Computed values

| Formula | Space group | System | Functional | Remark | Result |
|---|---|---|---|---|---|
| tetragonal CoMgGe | P4/nmm | (1 0 0) surface, 13.4 Å film | MACE-MPA-0 (machine-learned potential) | - | γ_surf 1.20 J/m2 |
| B3N2P | I-4m2 | (100) surface, 4.2 Å film | rev-vdW-DF2 | doubtful: it includes the strain energy of another functional's geometry | γ_surf 1.96 J/m2 |
| trigonal ordered In0.5Ga0.5As0.5Sb0.5 | P3m1 | (11-20) surface, 4.3 Å film | HSE06 hybrid DFT | - | E_vac − E_VBM 5.61 eV |
| rhombohedral BiLa3O6 | R-3 | phosphorus substituting for oxygen (site 2 of 2), 1 in 24 | r2SCAN+D3(BJ) | - | cell spin magnetic moment 1 μ_B; largest atomic spin magnetic moment 0.532 μ_B |
| orthorhombic GaZn2Y9 | Cmmm | - | SG4 | - | E_f -0.21 eV/atom |
| monoclinic ordered Sr2ZnSb1.5P0.5 | Cm | - | DFT (PBEsol) | - | mixing energy relative to Sr2ZnSb2 and Sr2ZnP2 in the Ibam structure 19.75 meV per atom |
| cubic PdTa3 | Pm-3n | - | MACE-MPA-0 (machine-learned potential) | - | mean atomic volume 17.0 Å³ per atom |
| hexagonal CaBSi | P-6m2 | (11-20) surface, 8.8 Å film | PET-OMat-S (machine-learned potential) | - | γ_surf 1.36 J/m2 |
| trigonal ordered Mg0.5Cd0.5S0.5Se0.5 | P3m1 | neutral interstitial hydrogen atom, 48-atom cell, from the pure elements | DFT (PBEsol) | - | ΔE_f 1.80 eV |
| tetragonal ordered HgS0.5Se0.5 | I-42d | (1 1 0) surface, 8.5 Å film | TASK | - | E_vac − E_VBM 5.64 eV |
| tetragonal AgYS2 | P-421m | (0 0 1) surface, 4.1 Å film | HISS | - | theoretical E_gap 3.90 eV |
| trigonal VSrNaF6 | P312 | - | AK13 | - | largest atomic spin magnetic moment 1.935 μ_B |